DFT results

Formula, Space group, System, Functional, Calculated band gap [eV]
Mo2Ru2CP3, P3m1, "+2.25% biaxial strain parallel to (0001), zero out-of-plane strain", r2SCAN, 0.00